{"formula": "RhYNa2O4", "sg": "P2/m", "xc": "r2SCAN + spin-orbit coupling", "hole-band spin splitting [meV]": 0.00, "valence-band linear Rashba/Dresselhaus spin-splitting coefficient [eV Å]": 0.00, "CB spin splitting [meV]": 0.00, "CB spin-splitting coefficient α [eV Å]": 0.00}
{"formula": "K2CaAs2O7", "sg": "P21/c", "xc": "DFT (r2SCAN)", "n-type DOS effective mass [mₑ]": 0.52, "effective density of states in the conduction band at 300 K [per cm³]": 9.4e+18, "energy separation to the next conduction band [eV]": 0.61, "hole effective mass mh* [mₑ]": 11, "density of states effective mass of holes [mₑ]": 6.8, "valence-band effective DOS at 300 K [per cm³]": 4.4e+20}
{"formula": "Mn2PbSrCl8", "sg": "I-4m2", "xc": "r2SCAN+U+rVV10", "absolute value of the spin moment μS at the Mn site (SOC included) [μB]": 4.32}
{"formula": "FrNiTiOF5", "sg": "Imma", "xc": "r2SCAN+U shifted to the HSE06 gap", "refractive index in the long-wavelength limit": 1.71, "high-frequency relative permittivity": 2.92, "index of refraction n for 589 nm light": 1.74, "optical birefringence (λ → ∞)": 0.241, "birefringence (λ = 589 nm)": 0.287, "Abbe number": 27}
{"formula": "Ga2RaAs2O7", "sg": "R32", "xc": "DFT (r2SCAN)", "n-type DOS effective mass [mₑ]": 6.6, "effective density of states in the conduction band at 300 K [per cm³]": 4.3e+20, "energy separation to the next conduction band [eV]": 0.54, "hole effective mass mh* [mₑ]": 4.4, "density of states effective mass of holes [mₑ]": 6.1, "valence-band effective DOS at 300 K [per cm³]": 3.7e+20}
{"formula": "MnNb3P6O24", "sg": "P1", "xc": "r2SCAN+U", "n(O 2p) per atom summed over filled states": 5.0, "DOS-weighted average of E − E_VBM over occupied O 2p states [eV]": -3.99}
{"formula": "C7H14ClNS2Sn", "sg": "P-1", "xc": "r2SCAN+rVV10", "n-type DOS effective mass [mₑ]": 6.8, "effective density of states in the conduction band at 300 K [per cm³]": 4.5e+20, "energy separation to the next conduction band [eV]": 0.04, "hole effective mass mh* [mₑ]": 18, "density of states effective mass of holes [mₑ]": 11, "valence-band effective DOS at 300 K [per cm³]": 9.6e+20}
{"formula": "Ba2SrTc2N6", "sg": "C2/m", "xc": "DFT (r2SCAN)", "average QTAIM atomic volume of Ba [Å³]": 26.0, "average QTAIM atomic volume of Sr [Å³]": 17.3, "average QTAIM atomic volume of Tc [Å³]": 15.0, "average QTAIM atomic volume of N [Å³]": 18.6}
{"formula": "RuHCl5", "sg": "C2/c", "xc": "r2SCAN+rVV10", "Vzz at the Ru nucleus [×10²¹ V/m²]": 4.99, "asymmetry parameter of the electric field gradient at Ru": 0.52, "Ru quadrupolar coupling constant CQ (absolute value) [MHz]": 55.5, "highest nuclear quadrupole resonance frequency of ruthenium [MHz]": 15.9, "Vzz at the H nucleus [×10²¹ V/m²]": 0.58, "asymmetry parameter of the electric field gradient at H": 0.19}
{"formula": "VSn2F6", "sg": "C2/c", "xc": "r2SCAN+U", "remark": "elastically unstable", "stiffness matrix element C46 [GPa]": -13.0}
{"formula": "PbNpBr6", "sg": "R-3", "xc": "hybrid DFT (HSE06)", "calculated bandgap energy [eV]": 2.5}
{"formula": "La3Au3Zn8", "sg": "Immm", "xc": "DFT (r2SCAN)", "width of the hyperbolic frequency range [eV]": 0.00, "avg. Im ε_inter for λ from 800 to 2500 nm": 51}
{"formula": "SnTiZr", "sg": "P-62m", "xc": "DFT (r2SCAN)", "remark": "metallic, and in good metals electrons carry most of the heat", "B/G": 2.15, "longitudinal sound velocity [km s⁻¹]": 5.29, "S-wave velocity VS [km s⁻¹]": 2.83, "mean acoustic wave velocity [km s⁻¹]": 3.16, "Debye temperature [K]": 342, "κ_min [W/(m K)]": 0.80}
{"formula": "In11NiLa3", "sg": "P4/mmm", "xc": "DFT (r2SCAN)", "La 5d partial density of states at the Fermi level per eV per La atom": 0.51, "La 4f partial density of states at the Fermi level per eV per La atom": 0.14, "Ni 3d partial density of states at the Fermi level per eV per Ni atom": 0.50, "In 5s partial density of states at the Fermi level per eV per In atom": 0.087, "In 5p partial density of states at the Fermi level per eV per In atom": 0.28}
{"formula": "CrMgB4", "sg": "P6/mmm", "xc": "DFT (r2SCAN)", "bulk modulus B [GPa]": 175}
{"formula": "InBi2CaO6", "sg": "R3", "xc": "DFT (r2SCAN)", "B/G": 2.90, "longitudinal sound velocity [km s⁻¹]": 4.74, "S-wave velocity VS [km s⁻¹]": 2.30, "mean acoustic wave velocity [km s⁻¹]": 2.59, "Debye temperature [K]": 314, "κ_min [W/(m K)]": 0.86}